Calculated properties

r2SCAN meta-GGA run on bismuth iron chromium oxide BiFeCr₂O₈ (No. 12) finished: spin wave (SW) bandwidth W_SW = 165 meV, A_ex = 2.9 pJ/m